DFT results

Q: What does r2SCAN give for the (100) surface of HfSiO4 [I41/amd]?
A: The ionization potential (semilocal DFT) is 8.32 eV and the semilocal EA is 2.32 eV.